Within r²SCAN, interstitial B paired with interstitial H in Cu (Fm-3m, No. 225) (108-site cell, pair separation 5.08 Å, no common host neighbours, B with 6 and H with 6 Cu neighbours) is found to have a relaxation volume change ΔV_rel on pairing of 0.2 Å^3, a largest displacement among the host lattice atoms of 0.16 Å, a net Bader charge of boron of -0.25 e, a d_min(B-Cu) of 1.94 Å, a net Bader charge of hydrogen of -0.28 e and a d_min(H-Cu) of 1.81 Å.